Calculated properties

1. KRbTiF4Cl2 [No. 8]: mBEEF enthalpy of mixing ΔH_mix from the C2/m end members Rb2TiF4Cl2 and K2TiF4Cl2 3.367 meV/atom